Simulation summary

Calculations on Si3C (Imm2) (-3% biaxial strain in the (001) plane) with r2SCAN yield a longest center-to-vertex distance in the Si coordination polyhedron of 2.286 Å and an ε⊥ (normal to the (001) plane) of 1.683 %. Calculations on coesite (SiO₂) (C2/c) ((010) biaxial strain, ε = -0.5%) with r2SCAN yield a longest center-to-vertex distance in the Si coordination polyhedron of 1.624 Å and an ε⊥ (normal to the (010) plane) of 0.259 %. Calculations on MnP-type NiSi ((100) biaxial strain, ε = +2%) with r2SCAN yield a longest center-to-vertex distance in the Si coordination polyhedron of 2.660 Å and an ε⊥ (normal to the (100) plane) of -1.653 %. Calculations on Si₅C₃ (Amm2) (pressurized to 4 GPa) with PBEsol yield a longest center-to-vertex distance in the Si coordination polyhedron of 1.958 Å and a dilatation ΔV/V of -3.437 %. Calculations on CrSi2 (Fddd) with HSE06 yield a longest center-to-vertex distance in the Si coordination polyhedron of 2.527 Å. With r2SCAN+D3(BJ), we obtain for SiTe2 (Ibam) (+0.75% biaxial strain in the (001) plane) a longest center-to-vertex distance in the Si coordination polyhedron of 2.522 Å and an ε⊥ (normal to the (001) plane) of -0.014 %. Calculations on ZnMg₃Si₂O₈ (Cm) (uniaxial strain ε = +1% along [001]) with HSE06 yield a longest center-to-vertex distance in the Si coordination polyhedron of 1.872 Å and a strain averaged over the two transverse directions of -0.246 %. With r2SCAN, we obtain for Sn2GeSi (Fmm2) (-0.5% biaxial strain in the (100) plane) a longest center-to-vertex distance in the Si coordination polyhedron of 2.615 Å and an ε⊥ (normal to the (100) plane) of 0.351 %. With r2SCAN, we obtain for Zn₄Si₃GeN₈ (P1) (pressurized to 3 GPa) a longest center-to-vertex distance in the Si coordination polyhedron of 1.753 Å and a dilatation ΔV/V of -1.397 %. Calculations on Pb₃Sn₂Si₃ (Cmm2) ((001) biaxial strain, ε = -0.5%) with r2SCAN yield a longest center-to-vertex distance in the Si coordination polyhedron of 2.712 Å and an ε⊥ (normal to the (001) plane) of 0.456 %. Calculations on In4SiGeS2Te4 (Amm2) with PBEsol yield a longest center-to-vertex distance in the Si coordination polyhedron of 2.313 Å. Calculations on SnSiO₄ (Cmmm) ((010) biaxial strain, ε = +3%) with r2SCAN yield a longest center-to-vertex distance in the Si coordination polyhedron of 1.894 Å and an ε⊥ (normal to the (010) plane) of -0.625 %.